We ran SevenNet-0 (machine-learned potential) on an oxygen dopant on a fluorine site (O_F) (next to 3 Sn and 1 Sr) in rhombohedral SrSnF4 (R-3m) (site fraction 1/16) and found that its ΔE_sub is 1.6 eV. We ran PBEsol on a germanium dopant on an aluminum site (Ge_Al) (next to 8 Al and 4 Mo) in tetragonal NbMoAl6 (P4/mmm) (site fraction 1/24) (remark: doubtful: it includes the strain energy of another functional's geometry) and found that its ΔE_sub is 0.8 eV.